Calculated properties

LuScInF7 [Amm2] was studied in HSE06 hybrid DFT, where its calculated VBM–CBM gap equals 5.02 eV.
Cs2GeCl2Br2 [I4/mmm, No. 139] was studied in r2SCAN meta-GGA, where its calculated VBM–CBM gap equals 1.84 eV.
Within HSE06+D3, TaNb2Se6H3 [Cm, No. 8] is found to have a calculated VBM–CBM gap of 2.13 eV.
SrLaPt2Sb2 [P-3m1, No. 164] was studied in HSE12s, where its calculated VBM–CBM gap equals 0.00 eV.